First-principles data

Task: estimate the PBE result for the neutral O vacancy (3-fold site) in baddeleyite (O2Zr) (supercell size: 24 atoms).
Answer: average nearest-neighbor outward relaxation at the defect site -0.001 Å and largest atomic shift in the host crystal 0.090 Å

Q: What does PBEsol give for the neutral S vacancy in B1 PbS (supercell size: 54 atoms)?
A: The average nearest-neighbor outward relaxation at the defect site is -0.065 Å and the largest atomic shift in the host crystal is 0.065 Å.

Q: What does r2SCAN give for the neutral Se vacancy (site 2 of 2) in Cd2SSe (P3m1) (supercell size: 32 atoms)?
A: The average nearest-neighbor outward relaxation at the defect site is -0.243 Å and the largest atomic shift in the host crystal is 0.566 Å.

Task: estimate the PBE result for the neutral O vacancy (site 1 of 3) in HfO8Zr3 (Immm) (supercell size: 24 atoms).
Answer: average nearest-neighbor outward relaxation at the defect site -0.005 Å and largest atomic shift in the host crystal 0.059 Å

Task: estimate the PBE result for the neutral Al vacancy (site 1 of 4) in Al4N2PSb (Pm) (supercell size: 32 atoms).
Answer: average nearest-neighbor outward relaxation at the defect site 0.243 Å and largest atomic shift in the host crystal 0.358 Å

Q: What does PBE give for the neutral Na vacancy in CuNaO (I4/mmm) (supercell size: 36 atoms)?
A: The average nearest-neighbor outward relaxation at the defect site is 0.163 Å and the largest atomic shift in the host crystal is 0.197 Å.

Task: estimate the PBE result for a neutral Nb vacancy in Ti2NbCN2 (P3m1) (24-atom cell).
Answer: average nearest-neighbor outward relaxation at the defect site 0.037 Å and largest atomic shift in the host crystal 0.109 Å

Task: estimate the r2SCAN result for neutral W on the Nb site in NbW4 (I4/mmm) (supercell size: 25 atoms).
Answer: average nearest-neighbor outward relaxation at the defect site -0.017 Å and largest atomic shift in the host crystal 0.017 Å

Q: What does PBE give for a neutral Si-on-Mo antisite in W2MoSi6 (C222) (36-atom cell)?
A: The average nearest-neighbor outward relaxation at the defect site is -0.012 Å and the largest atomic shift in the host crystal is 0.050 Å.

Q: What does PBE+D3(BJ) give for a neutral Te-on-S antisite (next to 3 Mo) in MoWS2Te2 (P3m1) (24-atom cell)?
A: The average nearest-neighbor outward relaxation at the defect site is 0.090 Å and the largest atomic shift in the host crystal is 0.091 Å.

Task: estimate the PBEsol result for the neutral Ge vacancy (site 1 of 7) in Ge7Si3 (Cm) (supercell size: 30 atoms).
Answer: average nearest-neighbor outward relaxation at the defect site -0.598 Å and largest atomic shift in the host crystal 2.151 Å

Task: estimate the PBE+D3(BJ) result for the neutral Se vacancy (next to 1 Bi and 5 Sb) in BiSb3Se2Te4 (P1) (supercell size: 30 atoms).
Answer: average nearest-neighbor outward relaxation at the defect site -0.109 Å and largest atomic shift in the host crystal 0.344 Å

Task: estimate the LDA result for the neutral As vacancy in AsCuEu (P6_3/mmc) (supercell size: 24 atoms).
Answer: average nearest-neighbor outward relaxation at the defect site -0.013 Å and largest atomic shift in the host crystal 0.030 Å

Task: estimate the PBEsol result for a neutral W-on-Ta antisite in TaW3 (Fm-3m) (32-atom cell).
Answer: average nearest-neighbor outward relaxation at the defect site -0.016 Å and largest atomic shift in the host crystal 0.016 Å

Task: estimate the PBEsol result for a neutral O vacancy (next to 1 Al and 1 Ta) in Sr3Al3Si2TaO14 (P321) (46-atom cell).
Answer: average nearest-neighbor outward relaxation at the defect site -0.081 Å and largest atomic shift in the host crystal 0.212 Å

Q: What does PBE give for the neutral vanadium vacancy (15-fold site) in D88 Si3V5 (supercell size: 32 atoms)?
A: The average nearest-neighbor outward relaxation at the defect site is -0.001 Å and the largest atomic shift in the host crystal is 0.239 Å.

Q: What does PBE+D3(BJ) give for neutral S on the W site (site 2 of 3) in MoS2Se6W3 (P3m1) (supercell size: 36 atoms)?
A: The average nearest-neighbor outward relaxation at the defect site is 0.063 Å and the largest atomic shift in the host crystal is 0.134 Å.

Q: What does r2SCAN give for a neutral N vacancy (site 1 of 4) in ScAl5N6 (R3) (24-atom cell)?
A: The average nearest-neighbor outward relaxation at the defect site is -0.026 Å and the largest atomic shift in the host crystal is 0.090 Å.

Task: estimate the r2SCAN result for the neutral Sn vacancy (site 2 of 4) in Ge2Se3Sn4Te3 (P3m1) (supercell size: 36 atoms).
Answer: average nearest-neighbor outward relaxation at the defect site 0.125 Å and largest atomic shift in the host crystal 0.299 Å

Task: estimate the PBEsol result for the neutral As vacancy (site 1 of 6) in Al5As6Ga (P3m1) (supercell size: 36 atoms).
Answer: average nearest-neighbor outward relaxation at the defect site -0.323 Å and largest atomic shift in the host crystal 0.500 Å

Task: estimate the PBE result for the neutral Fe vacancy in CoFeNi (P3m1) (supercell size: 27 atoms).
Answer: average nearest-neighbor outward relaxation at the defect site -0.032 Å and largest atomic shift in the host crystal 0.059 Å

Q: What does PBE give for a neutral Ge-on-Si antisite (site 2 of 10) in Ge2Si5 (Cm) (42-atom cell)?
A: The average nearest-neighbor outward relaxation at the defect site is 0.042 Å and the largest atomic shift in the host crystal is 0.043 Å.

Q: What does PBEsol give for neutral N on the C site in CHfN3Zr3 (Amm2) (supercell size: 32 atoms)?
A: The average nearest-neighbor outward relaxation at the defect site is 0.009 Å and the largest atomic shift in the host crystal is 0.026 Å.

Task: estimate the PBEsol result for neutral Al on the Ga site in AlGa2N4Sc (P-42m) (supercell size: 32 atoms).
Answer: average nearest-neighbor outward relaxation at the defect site -0.051 Å and largest atomic shift in the host crystal 0.052 Å

Q: What does PBE give for a neutral N vacancy (site 2 of 2) in Zr5C2N3 (R-3m) (40-atom cell)?
A: The average nearest-neighbor outward relaxation at the defect site is 0.058 Å and the largest atomic shift in the host crystal is 0.064 Å.

Task: estimate the LDA result for the neutral O vacancy in Al2CoO4 (Fd-3m) (supercell size: 28 atoms).
Answer: average nearest-neighbor outward relaxation at the defect site -0.050 Å and largest atomic shift in the host crystal 0.271 Å

Q: What does r2SCAN give for the neutral Cu vacancy in L11 CuNi (supercell size: 32 atoms)?
A: The average nearest-neighbor outward relaxation at the defect site is -0.034 Å and the largest atomic shift in the host crystal is 0.047 Å.

Q: What does PBEsol give for the neutral Fe vacancy in gamma-FeNaO2 (supercell size: 32 atoms)?
A: The average nearest-neighbor outward relaxation at the defect site is 0.369 Å and the largest atomic shift in the host crystal is 0.729 Å.

Q: What does PBEsol give for neutral Sn on the In site (next to 10 In and 2 Sn) in In5Sn (R32) (24-atom supercell at +2% (0001) epitaxial strain)?
A: The average nearest-neighbor outward relaxation at the defect site is 0.000 Å and the largest atomic shift in the host crystal is 0.020 Å.

Q: What does PBEsol give for the neutral B vacancy (site 1 of 2) in B4MgSc (Pmmm) (supercell size: 24 atoms)?
A: The average nearest-neighbor outward relaxation at the defect site is 0.189 Å and the largest atomic shift in the host crystal is 0.190 Å.

Task: estimate the PBE+D3(BJ) result for a neutral W vacancy (site 2 of 2) in TaW2MoSe8 (Pmm2) (24-atom cell).
Answer: average nearest-neighbor outward relaxation at the defect site -0.038 Å and largest atomic shift in the host crystal 0.046 Å

Q: What does PBEsol give for the neutral Al vacancy (site 5 of 5) in Al9NbTi2 (C2/m) (supercell size: 36 atoms)?
A: The average nearest-neighbor outward relaxation at the defect site is -0.034 Å and the largest atomic shift in the host crystal is 0.106 Å.